{"formula": "interstitial O in amorphous InGaZnO4 (cooled at 270 K/ps)", "case": "charge 0, as a peroxide ion, with O bonded to Ga at 2.05 Å, and O bonded to Zn at 1.98 Å, In at 2.28 Å, In at 2.29 Å", "xc": "DFT (r2SCAN)", "remark": "a learned potential made the glass", "length of the O-O bond [Å]": 1.503, "highest local vibrational mode frequency of the defect (harmonic, frozen host) [cm⁻¹]": 793, "Bader charge averaged over those O atoms [e]": -0.72}